| Crystal | Space group | Case | Method | Result |
|---|---|---|---|---|
| InGa₂NAs₂ | P3m1, No. 156 | - | PET-OMAD-S (machine-learned potential) | Hill shear modulus 20.86 GPa; VRH Young's modulus 57.12 GPa; elastic stiffness constant C11 89.64 GPa; elastic stiffness constant C12 69.18 GPa; elastic stiffness constant C13 46.11 GPa; elastic stiffness constant C33 159.9 GPa |
| NbMo₃S₈ | Pmm2, No. 25 | (010) biaxial strain, ε = +2.4% | r2SCAN+D3(BJ) | mean atomic volume 18.9 Å^3/atom |
| Sr₃HfTi₂O₉ | Cmmm, No. 65 | (001) biaxial strain, ε = -2% | GGA-PBEsol | energy relative to the unstrained structure 13.75 meV per atom; average in-plane normal stress (+ tensile, − compressive) -8.955 GPa |
| Ni₄GeSi₃ | R3, No. 146 | (0001) biaxial strain, ε = -0.5% | GGA-PBE | density of electronic states g(E) within roughly 0.2 eV on either side of the Fermi level 0.363 states/eV per atom; energy relative to the unstrained structure 0.445 meV per atom; average in-plane normal stress (+ tensile, − compressive) -1.199 GPa |